Calculated properties

Si dangling-bond site (backing atoms Si, Si, O) with incorporated chlorine in the vicinity of the interface of HfSiO4 with (001)-oriented Si, d = 0.6 Å into Si, interface 2: lower Si(001)/HfSiO4
functional: r2SCAN
remark: one site in one model; shallow levels aren't counted; a lower structure may be missing
stable charge across the gap of Si: 0.00 e

P on Si's site near the interface of SiO2 on Si(001) (model 3), within a-SiO2, 1.5 Å beyond interface 2, first shell of 4 O
functional: r2SCAN
remark: one site in one model; shallow levels aren't counted
stable charge across the gap of Si: 1 e